Computed values

crystal & space group & functional & result \\
\hline
Sr4Ga3GeN2 & Pm & r2SCAN+rVV10 & spin polarisation of the current, negative for the minority spin 0.0 %; root-mean-square Fermi velocity 3.43 10⁵ m/s; lowest plasma frequency of any direction 0.45 eV; resistivity times mean free path 36.2 10⁻¹⁶ Ω m²; resistivity times mean free path, along the best axis 14.1 10⁻¹⁶ Ω m²; resistivity times mean free path, along the worst axis 414.8 10⁻¹⁶ Ω m² \\
La3Ru2Ge3 & Cmcm & DFT (r2SCAN) & spin polarisation of the current, negative for the minority spin 0.0 %; lowest plasma frequency of any direction 1.21 eV; highest plasma frequency of any direction 2.43 eV; resistivity times mean free path 33.4 10⁻¹⁶ Ω m²; resistivity times mean free path, along the best axis 22.2 10⁻¹⁶ Ω m²; resistivity times mean free path, along the worst axis 59.8 10⁻¹⁶ Ω m² \\
NbFe2Ir5 & I4/mmm & DFT (r2SCAN) & spin polarisation of the current, negative for the minority spin 0.0 %; lowest plasma frequency of any direction 1.94 eV; highest plasma frequency of any direction 3.68 eV; resistivity times mean free path 17.0 10⁻¹⁶ Ω m²; resistivity times mean free path, along the best axis 13.3 10⁻¹⁶ Ω m²; resistivity times mean free path, along the worst axis 39.2 10⁻¹⁶ Ω m² \\
BaPd2BiSb & P4/nmm & DFT (r2SCAN) & spin polarisation of the current, negative for the minority spin 0.0 %; lowest plasma frequency of any direction 1.73 eV; highest plasma frequency of any direction 4.57 eV; resistivity times mean free path 19.0 10⁻¹⁶ Ω m²; resistivity times mean free path, along the best axis 13.8 10⁻¹⁶ Ω m²; resistivity times mean free path, along the worst axis 77.8 10⁻¹⁶ Ω m² \\
RuGa2 & I4/mmm & r2SCAN+rVV10 & spin polarisation of the current, negative for the minority spin 0.0 % \\
Y5AlSn2 & Cmcm & DFT (r2SCAN) & spin polarisation of the current, negative for the minority spin 0.0 %; lowest plasma frequency of any direction 0.93 eV; highest plasma frequency of any direction 1.20 eV; resistivity times mean free path 70.8 10⁻¹⁶ Ω m²; resistivity times mean free path, along the best axis 59.8 10⁻¹⁶ Ω m²; resistivity times mean free path, along the worst axis 89.5 10⁻¹⁶ Ω m² \\
LiLuPd2 & P4/mmm & DFT (r2SCAN) & spin polarisation of the current, negative for the minority spin 0.0 % \\
Y5Rh3 & P6_3/mcm & DFT (r2SCAN) & spin polarisation of the current, negative for the minority spin 0.0 %; lowest plasma frequency of any direction 2.13 eV; highest plasma frequency of any direction 2.76 eV; resistivity times mean free path 23.0 10⁻¹⁶ Ω m²; resistivity times mean free path, along the best axis 16.0 10⁻¹⁶ Ω m²; resistivity times mean free path, along the worst axis 29.6 10⁻¹⁶ Ω m² \\
Tl5Te3 & I4/mcm & r2SCAN+rVV10 & spin polarisation of the current, negative for the minority spin 0.0 %; root-mean-square Fermi velocity 4.74 10⁵ m/s; lowest plasma frequency of any direction 1.89 eV; resistivity times mean free path 46.2 10⁻¹⁶ Ω m²; resistivity times mean free path, along the best axis 32.5 10⁻¹⁶ Ω m²; resistivity times mean free path, along the worst axis 58.6 10⁻¹⁶ Ω m² \\
YAuSi & P6_3/mmc & DFT (PBE) & spin polarisation of the current, negative for the minority spin 0.0 % \\
Ca5Ga6As2 & R-3m & DFT (r2SCAN) & spin polarisation of the current, negative for the minority spin 0.0 %; lowest plasma frequency of any direction 0.27 eV; highest plasma frequency of any direction 1.69 eV; resistivity times mean free path 131.9 10⁻¹⁶ Ω m²; resistivity times mean free path, along the best axis 89.1 10⁻¹⁶ Ω m²; root-mean-square Fermi velocity 4.68 10⁵ m/s \\
RbGa3Ge3Te2 & Amm2 & DFT (r2SCAN) & spin polarisation of the current, negative for the minority spin 0.0 %; lowest plasma frequency of any direction 1.00 eV; highest plasma frequency of any direction 3.96 eV; resistivity times mean free path 31.2 10⁻¹⁶ Ω m²; resistivity times mean free path, along the best axis 18.8 10⁻¹⁶ Ω m²; resistivity times mean free path, along the worst axis 266.8 10⁻¹⁶ Ω m² \\